{"compound": "amorphous InGaZnO4 quenched at 270 K/ps", "system": "O atom (bonded to 2 In and 2 Ga; 2.54 Å from the defect) at an O vacancy holding one H (charge +1; as H on metal; the missing O was bonded to 2 In and 2 Ga; nearest metals Ga at 1.9 Å, In at 2.2 Å, Ga at 2.6 Å, In at 2.8 Å and In at 3.5 Å)", "method": "DFT-r2SCAN", "remark": "such values missed their lab check; a learned potential made the glass", "¹⁷O C_Q [MHz]": 1.73, "quadrupolar asymmetry parameter η_Q": 0.84}
{"compound": "Si-I", "system": "substitutional Pt (Pt_Si), charge +1, spin 1/2, about C3v symmetry, nucleus: Si with 4 Si at 2.35 to 2.37 Å, 7.79 Å from the atom with the most spin, mean of 3 alike", "method": "DD-PBE0 on HSE06 geometries", "remark": "the isotropic part lacks core polarization", "²⁹Si Fermi contact term [MHz]": -9.59, "anisotropic ²⁹Si hyperfine constant b (A∥ = a + 2b) [MHz]": -2.04}
{"compound": "Ir(111) with a quarter monolayer of O adsorbed at fcc hollows in a (2×2) pattern", "system": "O atom (bonded to O, and to Ir of the surface) of intact adsorbed O2, coverage 0.98 per nm²", "method": "r2SCAN ΔSCF on r2SCAN+rVV10 geometries", "O 1s BE (vs. E_F, one-point calibration to experiment) [eV]": 530.62}
{"compound": "baddeleyite-type HfO2", "system": "H interstitial (H_i), in its lowest form at each charge", "method": "DFT-HSE06", "remark": "not checked against measurements", "ε(+1/-1) − E_VBM at ΔV/V = -1.5% (hydrostatic) [eV]": 4.088, "ε(+1/-1) − E_VBM at ΔV/V = +1.5% (hydrostatic) [eV]": 4.039, "thermodynamic transition level ε(+1/-1) relative to the valence band maximum under +2% biaxial strain in the (001) plane [eV]": 4.000, "ε(+1/-1) − E_VBM under [100] uniaxial stress at -1% strain [eV]": 4.105, "ε(+1/-1) − E_VBM under [100] uniaxial stress at +1% strain [eV]": 4.002}